Calculated properties

N_O defect in a-In-Zn-O (In/Zn = 5/1), averaged over sites, E_F = CBM, ½N2 and ½O2 references | HISS (remark: a learned potential made the glass; not checked against measurements, and a related check on crystals missed) | E^f (q = +1) 5.34 eV | E^f (q = -1) 4.34 eV
CNH adsorbed on Ir(111) | RPBE//rev-vdW-DF2 (remark: the same calculation in rev-vdW-DF2 missed its lab check) | formation energy taking CH4(g), NH3(g) and H2(g) as reference states 1.93 eV
SiHSiH adsorbed on Ru(10-15) | RPBE//rev-vdW-DF2 (remark: the same calculation in rev-vdW-DF2 missed its lab check; an adsorbate has partly split) | reaction energy of formation from gaseous SiH4 and gaseous H2 -4.02 eV
one F atom replacing one O atom in a-InGaZnO4 at a reduced density of 5.53 g/cm³, site: O, original bonds: In 2.13/2.16/2.22/2.34 Å, Fermi level: CBM, reference states: ½F2 and ½O2 | HSE (remark: a learned potential made the glass; not checked against measurements; one site in one model; the ion has left its site, so it's more like an interstitial near a neutral vacancy; includes a lasting rearrangement of the glass) | E^f (q = -1) -0.51 eV